Calculated properties

amorphous SiO2 with 4.1 OH per nm², band of the bend of OH bonded to Si (mixed with the motion of the slab's own bonds; Si-O stretch of OH bonded to Si; the 2nd highest in wavenumber of 3 such; one mode per cell) at the reacting site before the step O-H* + SiMe3(NMe2) → O-SiMe2(NMe2)* + CH4, 1.5 nm² cell
functional: rev-vdW-DF2
remark: not checked against measurements; one small patch, and a learned potential made the glass; less sure, as it couples to atoms that were held
infrared intensity (per cell, field normal to the surface): 62 km/mol

hydroxylated (-111)-oriented monoclinic HfO2 surface with 2.3 × 10¹⁴ terminal and 2.3 × 10¹⁴ bridging OH per cm², band of the wag of H bonded to Hf and Si (mixed with the bend of OH bonded to two Hf; the lower in wavenumber of 2 such; one mode per cell) at the reacting site after the step O-H* + SiH3(NSi2H6) → O-SiH3* + disilazane, 1.3 nm² cell
functional: rev-vdW-DF2
remark: not checked against measurements; the product may have lower forms
infrared intensity (per cell, field normal to the surface): 0.7 km/mol